Computed values

OH adsorbed on hydroxylated MgO(111), with 13.1 bridging OH per nm², undissociated, 1.09 molecules/nm²; r2SCAN+rVV10 (remark: the gap nearly closes, so it's sensitive to the cell and method); shortest O-H···O hydrogen bond length, from surface H to acceptor O 1.80 Å; largest change in oxygen-hydrogen bond length on adsorption -0.011 Å
SiMe2(NMe2)2 adsorbed on hydroxylated β-Ga2O3(010), with 5.8 terminal OH and 5.8 bridging OH per nm², undissociated, 0.73 molecules/nm²; r2SCAN+rVV10; shortest hydrogen bond donated by surface O-H groups, H···N distance 1.69 Å; largest change in silicon-nitrogen bond length on adsorption 0.044 Å; largest change in carbon-nitrogen bond length on adsorption 0.015 Å; largest change in silicon-carbon bond length on adsorption -0.012 Å